DFT results

Calculations on rhombohedral CuPt3Ba8 (R-3m) with r²SCAN+rVV10 yield an imaginary part of the interband dielectric function at 0.5 eV of 30, an imaginary part of the interband dielectric function at 0.75 eV of 22, an imaginary part of the interband dielectric function at 1 eV of 20, an imaginary part of the interband dielectric function at 1.25 eV of 16, an imaginary part of the interband dielectric function at 1.5 eV of 14 and an imaginary part of the interband dielectric function at 2 eV of 7.3.

Calculations on rhombohedral IrRh3Sr2 (R-3m) with r²SCAN yield an imaginary part of the interband dielectric function at 0.5 eV of 61, an imaginary part of the interband dielectric function at 0.75 eV of 52, an imaginary part of the interband dielectric function at 1 eV of 53, an imaginary part of the interband dielectric function at 1.25 eV of 47, an imaginary part of the interband dielectric function at 1.5 eV of 42 and an imaginary part of the interband dielectric function at 2 eV of 21.

Calculations on monoclinic Ga3Ir2Sr4 (C2/m) with r²SCAN yield an imaginary part of the interband dielectric function at 3 eV of 8.2 and an imaginary part of the interband dielectric function at 5 eV of 4.8.

Calculations on monoclinic InAgCa4 (P21/m) with r²SCAN yield an imaginary part of the interband dielectric function at 3 eV of 3.9 and an imaginary part of the interband dielectric function at 5 eV of 3.8.

Calculations on orthorhombic InZnNbTi (Pmmm) with r²SCAN yield an imaginary part of the interband dielectric function at 3 eV of 16 and an imaginary part of the interband dielectric function at 5 eV of 10.

With r²SCAN, we obtain for trigonal Zn2Pd2LaBa (P-3m1) an imaginary part of the interband dielectric function at 0.5 eV of 46, an imaginary part of the interband dielectric function at 0.75 eV of 33, an imaginary part of the interband dielectric function at 1 eV of 35, an imaginary part of the interband dielectric function at 1.25 eV of 25, an imaginary part of the interband dielectric function at 1.5 eV of 21 and an imaginary part of the interband dielectric function at 2 eV of 10.

Calculations on tetragonal GaZnRh4Fe2 (P4/mmm) with r²SCAN yield an imaginary part of the interband dielectric function at 3 eV of 20 and an imaginary part of the interband dielectric function at 5 eV of 6.5.

With r²SCAN, we obtain for tetragonal Zn3Pt2Rh (P4/mmm) an imaginary part of the interband dielectric function at 0.5 eV of 47, an imaginary part of the interband dielectric function at 0.75 eV of 39, an imaginary part of the interband dielectric function at 1 eV of 30, an imaginary part of the interband dielectric function at 1.25 eV of 28, an imaginary part of the interband dielectric function at 1.5 eV of 26 and an imaginary part of the interband dielectric function at 2 eV of 19.

With r²SCAN, we obtain for rhombohedral PtNi8Zr3 (R3m) an imaginary part of the interband dielectric function at 3 eV of 15 and an imaginary part of the interband dielectric function at 5 eV of 9.6.

Calculations on Y2Pd4Zn5 (Fmmm) with r²SCAN yield an imaginary part of the interband dielectric function at 3 eV of 10 and an imaginary part of the interband dielectric function at 5 eV of 6.0.

Calculations on tetragonal La2O (P4/mmm) with r²SCAN yield an imaginary part of the interband dielectric function at 0.5 eV of 75, an imaginary part of the interband dielectric function at 0.75 eV of 37, an imaginary part of the interband dielectric function at 1 eV of 29, an imaginary part of the interband dielectric function at 1.25 eV of 32, an imaginary part of the interband dielectric function at 1.5 eV of 23 and an imaginary part of the interband dielectric function at 2 eV of 11.

Calculations on monoclinic ZnCuIr (C2/m) with r²SCAN yield an imaginary part of the interband dielectric function at 3 eV of 17 and an imaginary part of the interband dielectric function at 5 eV of 7.5.

With r²SCAN, we obtain for HfZr2Ni9 (P4/mmm) an imaginary part of the interband dielectric function at 0.5 eV of 7.3, an imaginary part of the interband dielectric function at 0.75 eV of 16, an imaginary part of the interband dielectric function at 1 eV of 15, an imaginary part of the interband dielectric function at 1.25 eV of 19, an imaginary part of the interband dielectric function at 1.5 eV of 43 and an imaginary part of the interband dielectric function at 2 eV of 45.

Calculations on orthorhombic CuGe3P4 (Pmn21) with r²SCAN yield an imaginary part of the interband dielectric function at 0.5 eV of 6.7, an imaginary part of the interband dielectric function at 0.75 eV of 6.6, an imaginary part of the interband dielectric function at 1 eV of 6.7, an imaginary part of the interband dielectric function at 1.25 eV of 3.4, an imaginary part of the interband dielectric function at 1.5 eV of 3.0 and an imaginary part of the interband dielectric function at 2 eV of 8.3.

Calculations on hexagonal InV4GeN2 (P-6m2) with r²SCAN yield an imaginary part of the interband dielectric function at 0.5 eV of 56, an imaginary part of the interband dielectric function at 0.75 eV of 47, an imaginary part of the interband dielectric function at 1 eV of 45, an imaginary part of the interband dielectric function at 1.25 eV of 33, an imaginary part of the interband dielectric function at 1.5 eV of 27 and an imaginary part of the interband dielectric function at 2 eV of 16.

With r²SCAN, we obtain for orthorhombic AlZrHfSc (Pmmm) an imaginary part of the interband dielectric function at 3 eV of 11 and an imaginary part of the interband dielectric function at 5 eV of 5.6.

With r²SCAN, we obtain for cubic ZnCo4Y (F-43m) an imaginary part of the interband dielectric function at 0.5 eV of 78, an imaginary part of the interband dielectric function at 0.75 eV of 70, an imaginary part of the interband dielectric function at 1 eV of 48, an imaginary part of the interband dielectric function at 1.25 eV of 30, an imaginary part of the interband dielectric function at 1.5 eV of 30 and an imaginary part of the interband dielectric function at 2 eV of 18.

With r²SCAN, we obtain for monoclinic Ga2Mg3Sr2 (C2/m) an imaginary part of the interband dielectric function at 3 eV of 7.6 and an imaginary part of the interband dielectric function at 5 eV of 3.1.

With r²SCAN, we obtain for orthorhombic Zn5PtHf6 (Immm) an imaginary part of the interband dielectric function at 3 eV of 13 and an imaginary part of the interband dielectric function at 5 eV of 9.0.

Calculations on rhombohedral Ga2RhSr (R-3m) with r²SCAN yield an imaginary part of the interband dielectric function at 3 eV of 4.1 and an imaginary part of the interband dielectric function at 5 eV of 5.7.

Calculations on tetragonal Sn3Pt4NiCa2 (P-4m2) with r²SCAN yield an imaginary part of the interband dielectric function at 0.5 eV of 84, an imaginary part of the interband dielectric function at 0.75 eV of 42, an imaginary part of the interband dielectric function at 1 eV of 33, an imaginary part of the interband dielectric function at 1.25 eV of 31, an imaginary part of the interband dielectric function at 1.5 eV of 22 and an imaginary part of the interband dielectric function at 2 eV of 15.

With r²SCAN, we obtain for hexagonal AlW2B (P63/mmc) an imaginary part of the interband dielectric function at 0.5 eV of 30, an imaginary part of the interband dielectric function at 0.75 eV of 27, an imaginary part of the interband dielectric function at 1 eV of 15, an imaginary part of the interband dielectric function at 1.25 eV of 10, an imaginary part of the interband dielectric function at 1.5 eV of 10 and an imaginary part of the interband dielectric function at 2 eV of 14.

Calculations on orthorhombic Sn4Ag4Pr3 (Immm) with r²SCAN yield an imaginary part of the interband dielectric function at 0.5 eV of 35, an imaginary part of the interband dielectric function at 0.75 eV of 20, an imaginary part of the interband dielectric function at 1 eV of 16, an imaginary part of the interband dielectric function at 1.25 eV of 19, an imaginary part of the interband dielectric function at 1.5 eV of 24 and an imaginary part of the interband dielectric function at 2 eV of 18.

With r²SCAN+rVV10, we obtain for tetragonal CoLa4Sb2 (I4/mmm) an imaginary part of the interband dielectric function at 3 eV of 12 and an imaginary part of the interband dielectric function at 5 eV of 11.

With r²SCAN, we obtain for monoclinic Au3AgSc (Cm) an imaginary part of the interband dielectric function at 3 eV of 12 and an imaginary part of the interband dielectric function at 5 eV of 7.4.

Calculations on Ca2AgSb2 (C2/m) with r²SCAN+rVV10 yield an imaginary part of the interband dielectric function at 3 eV of 12 and an imaginary part of the interband dielectric function at 5 eV of 6.6.

Calculations on Zr4RhCu (I422) with r²SCAN yield an imaginary part of the interband dielectric function at 0.5 eV of 133, an imaginary part of the interband dielectric function at 0.75 eV of 87, an imaginary part of the interband dielectric function at 1 eV of 58, an imaginary part of the interband dielectric function at 1.25 eV of 38, an imaginary part of the interband dielectric function at 1.5 eV of 30 and an imaginary part of the interband dielectric function at 2 eV of 22.

With r²SCAN, we obtain for orthorhombic Ga8Yb3 (Immm) an imaginary part of the interband dielectric function at 0.5 eV of 81, an imaginary part of the interband dielectric function at 0.75 eV of 49, an imaginary part of the interband dielectric function at 1 eV of 28, an imaginary part of the interband dielectric function at 1.25 eV of 21, an imaginary part of the interband dielectric function at 1.5 eV of 21 and an imaginary part of the interband dielectric function at 2 eV of 24.

Calculations on orthorhombic Zn9Ni2Y3 (Immm) with r²SCAN yield an imaginary part of the interband dielectric function at 0.5 eV of 100, an imaginary part of the interband dielectric function at 0.75 eV of 58, an imaginary part of the interband dielectric function at 1 eV of 49, an imaginary part of the interband dielectric function at 1.25 eV of 32, an imaginary part of the interband dielectric function at 1.5 eV of 22 and an imaginary part of the interband dielectric function at 2 eV of 14.

With r²SCAN, we obtain for tetragonal Zn5Ag4Nb (P4/mmm) an imaginary part of the interband dielectric function at 0.5 eV of 92, an imaginary part of the interband dielectric function at 0.75 eV of 57, an imaginary part of the interband dielectric function at 1 eV of 29, an imaginary part of the interband dielectric function at 1.25 eV of 19, an imaginary part of the interband dielectric function at 1.5 eV of 16 and an imaginary part of the interband dielectric function at 2 eV of 16.

With r²SCAN, we obtain for Sr2Ag4Ga3Sn (P-4m2) an imaginary part of the interband dielectric function at 3 eV of 4.7 and an imaginary part of the interband dielectric function at 5 eV of 4.6.

With r²SCAN, we obtain for Sc5Ni4Cu (P4/mmm) an imaginary part of the interband dielectric function at 3 eV of 11 and an imaginary part of the interband dielectric function at 5 eV of 9.3.